| Crystal | System | Theory | Result |
|---|---|---|---|
| pristine InAs(110) surface | reaction H2 → H* + H* (dissociative adsorption), 1.57 nm² slab cell | r²SCAN+rVV10 | Bader net atomic charge on the reacting In atom, transition state 0.85 e; Bader net atomic charge on the reacting As atom, transition state -0.62 e |
| In-adatom-stabilized clean InN(000-1)-(2×2) surface | reaction N2H4(g) → NH2* + NH2* (dissociative adsorption; NH2 goes to the In adatom and NH2 to the N rest atom) at an adatom and the nearest rest atom (bare In and bare N), 1.30 nm² slab cell | r²SCAN+rVV10 | Bader net atomic charge on the reacting In atom, transition state 1.55 e |
| bare InP(110) | etch step CH3Cl(g) → CH3 (on 1 P) + Cl (on 1 In) (CH3Cl breaking its C-Cl bond), 1.47 nm² cell | r²SCAN+rVV10 | QTAIM charge of the reacting In atom in the transition state 1.02 e; QTAIM charge of the reacting P atom in the transition state -0.81 e; QTAIM charge of the reacting C atom in the transition state 0.02 e; QTAIM charge of the reacting Cl atom in the transition state -0.47 e |